Simulation summary

1. rhombohedral YScCS(11-20) surface (R3m, No. 160), film 7.1 angstroms in thickness: PBEsol IP 3.45 eV
2. rhombohedral W-Mo-Al compound W3Mo3Al2 (R32, No. 155), neutral missing tungsten atom, relative to the pure elements, supercell of 32 atoms: rSCAN (remark: doubtful: it includes the strain energy of another functional's geometry) ΔE_f 3.51 eV
3. tetragonal Ti-Mn-Rh compound Ti5MnRh4(110) surface (P4/mmm, No. 123), film 8.4 angstroms in thickness: r2SCAN work function φ 4.43 eV
4. orthorhombic Au-Cu-Zn compound Au2Cu3Zn3 (Pmmm, No. 47), cadmium incorporated on the copper sublattice (next to 4 Au, 4 Cu and 4 Zn), 1/12 substitution: HSE06 ΔE_sub 0.17 eV
5. Cd3O2Cl2 (P21/c), (001) surface, 6.0 Å film: r2SCAN calculated bandgap energy 2.10 eV
6. MgHf5N6 (C2/m), (010) surface, 14.2 Å film: PET-OMAD-S (machine-learned potential) surface energy σ 3.13 J/m2
7. tetragonal Mn-Fe compound MnFe3(110) surface (P4/mmm, No. 123), film 3.9 angstroms in thickness: PBEsol electronic DOS in a window of about ±0.2 eV centered on the Fermi energy 1.120 states/eV per atom, spin polarization near E_F -59.40 %, maximum site-projected spin moment 3.878 Bohr magnetons
8. tetragonal Ta-W compound TaW7 (P-4m2, No. 115), niobium incorporated on the tantalum sublattice, 1/4 substitution: PBEsol ΔE_sub 0.11 eV